1. monoclinic PtPdSi<sub>2</sub> [P2<sub>1</sub>/m], (001) slab, slab thickness = 18.2 Å: DFT (PBE) surface energy 1.5 J/m²